First-principles data

At the r2SCAN meta-GGA level, Bi$_2$W$_4$Se$_5$S$_3$Br$_3$Cl$_3$ (P3, #143) shows a total magnetic moment per atom of 0.00 μB per atom.
At the r2SCAN+U level, the cobalt manganese oxide Co$_2$Mn$_3$O$_9$ (P$\bar{1}$, #2) (element: O) shows an O vacancy formation energy E$_{vac}$ at the surface of 0.83 eV.
According to HSE06 hybrid DFT, BeGaSiN3 (Pna21) has a total magnetic moment per atom of 0.00 μB per atom.
According to r2SCAN meta-GGA, PbGaSbO4 (P42/m) has a density of 7.21 g/cm³, a decomposition energy ΔE$_d$ (compound minus competing phases) of -5 meV atom⁻¹ and an E$_{coh}$ of 4.42 eV/atom.
At the r2SCAN+U level, SrLa$_3$MgCoO$_8$ (Cm, #8) shows a density of 6.36 g/cm³.
According to HSE06, as a correction to r2SCAN+rVV10, the Ba$_2$ZnGaAsO$_3$ (001) surface (P4/nmm, #129) has a HSE06 ionization potential of 2.03 eV and an E$_{vac}$ − E$_{CBM}$ (HSE06, most stable face) of 1.26 eV.
According to r2SCAN meta-GGA, intermetallic Sr$_2$Bi (I$\bar{4}$2d, #122) has a total magnetic moment per atom of 0.00 μB per atom.
According to r2SCAN+U, RbNiVO4 (R-3) has a calculated bandgap of 3.12 eV.